First-principles data

[GGA-PBEsol] CaHF (calcium hydride fluoride) in F-43m: hole effective mass (harmonic mean over directions) = 2.117 m0
[GGA-PBEsol] IrCuSbAs in P3m1: N(E) within ~0.2 eV of EF = 0.635 states/eV per atom, Fermi-surface average of vF = 5.243 10⁵ m/s
[PBE+D3] AgIn in Pm-3m: N(E) within ~0.2 eV of EF = 0.386 states/eV per atom, Fermi-surface average of vF = 12.22 10⁵ m/s
[MACE-MPA-0 (machine-learned potential)] MnFePtNi in Pmm2: bulk modulus K = 173 GPa
[GGA-PBEsol] zinc-blende GaSb in F-43m, +3% uniaxial strain along [001]: density = 5.503 g/cm3, average nearest-neighbor distance = 2.658 angstrom, distance from antimony to the closest atom in its first coordination shell = 2.658 angstrom, maximum first-shell bond length around antimony = 2.658 angstrom, mean ε_trans = -0.859 %; vs experiment: unstrained GaSb (sphalerite, F-43m): density = 5.619 g/cm³
[PET-MAD-S 1.6 (machine-learned potential)] LaScSi2O7 in C2, (001) biaxial strain, ε = -3%: energy relative to the unstrained structure = 13.48 meV atom⁻¹, half-trace of the in-plane stress tensor (compression negative) = -5.648 GPa
[GGA-PBE] InGaP2 in Cm: ΔHf = -0.29 eV/atom
[GGA-PBEsol] TlGa2AlP4 in Cm, pressurized to 1.5 GPa: volume per atom = 21.3 Å³ per atom